At the rev-vdW-DF2 level, Co(CO)3(NO) on Co/Si-terminated CoSi(100) in the presence of preadsorbed CO (3.4 × 10¹⁴ cm⁻²) (lateral cell area: 1.17 nm²) (remark: an adsorbed state may be short-lived; it may split as it lands) shows a shortest adsorbate-to-substrate Co–Si bond distance of 2.30 angstrom, a shortest Co-Co bond length at the adsorbate/surface interface of 2.68 angstrom, a shortest adsorbate-to-substrate C–Co bond distance of 1.82 angstrom, a shortest adsorbate-to-substrate N–Co bond distance of 1.85 angstrom, a shortest adsorbate-to-substrate O–Si bond distance of 1.80 angstrom and a largest Co-C bond length inside the adsorbate of 2.14 angstrom.